FePt2Ni8 in C2/m
functional: PBEsol
shortest distance between two atoms: 2.430 Å

Fr$_2$Na$_3$Br$_5$ in C2/m
functional: HSE06
shortest distance between two atoms: 2.890 Å

MoSi$_3$C$_4$ in Cm
functional: r²SCAN
shortest distance between two atoms: 1.867 Å

MoPAs in C2/m
functional: r²SCAN
shortest distance between two atoms: 2.260 Å